Computed values

Crystal; Symmetry; System; Method; Remark; Result
Pd3Ti2; Cmcm, no. 63; -; PBE; doubtful: the average over energy may be far from the value at the Fermi level itself, and can even change the other way; DOS near EF (about ±0.4 eV) 0.922 states/eV per atom
Cd13Fe; C2/m, no. 12; -; PBE; -; "DOS near EF (about ±0.4 eV) 0.379 states/eV per atom; spin polarization around the Fermi energy -22.26 %; largest local magnetic moment (spin contribution) 2.077 Bohr magnetons"
MgSe8Y4Zn; F-43m, no. 216; at p = 1 GPa; vdW-DF; -; CBM effective mass 0.25 m₀
CsORb; F-43m, no. 216; (001)-plane biaxial strain: -0.5%; r2SCAN; -; atomic volume 28.1 Å3/atom